Simulation summary

r2SCAN gives GeIr2Se4 (space group C2/m, monoclinic) a D_calc of 8.41 g/cm3, a formation energy with respect to competing phases of 226 meV atom⁻¹ and a cohesive energy of 4.25 eV atom⁻¹.

r2SCAN gives AgBaF5 (space group P-1, triclinic) a D_calc of 4.47 g/cm3, a formation energy with respect to competing phases of 31 meV atom⁻¹ and a cohesive energy of 3.82 eV atom⁻¹.

r²SCAN+rVV10 predicts that CaRh5As3 (space group Cmcm, orthorhombic) has a D_calc of 8.51 g/cm3, a cohesive energy of 5.11 eV atom⁻¹ and a total DOS at the Fermi energy of 0.42 per eV per atom.

r2SCAN predicts that MnP-type IrSi (space group Pnma) has a D_calc of 12.95 g/cm3, a formation energy with respect to competing phases of -28 meV atom⁻¹, a cohesive energy of 6.63 eV atom⁻¹ and a total DOS at the Fermi energy of 0.35 per eV per atom. Experiment gives it a density of 13.067 g/cm³ (MnP type, X-ray density).